DFT results

According to RPBE-D3//r2SCAN+rVV10, AlMe3 adsorbed on α-cristobalite SiO2(101) with 4.9 single silanols per nm² (coverage 0.61 per nm², intact) (remark: the same calculation in r2SCAN+rVV10 missed its lab check; counts from the monomer, though the vapour can be largely dimers) has an energy of adsorption, negative when adsorption is favorable of -0.87 eV.
At the a collision-limit estimate on ωB97M-V//PBE0-D3(BJ) level, the gas-phase reaction LaCp2(NHMe) → LaCp2 + NHMe (remark: not checked against measurements) shows a log10(k∞,max/s⁻¹) at 200 °C of -22.8, a log10(k∞,max/s⁻¹) at 300 °C of -15.6 and a log10(k∞,max/s⁻¹) at 400 °C of -10.6.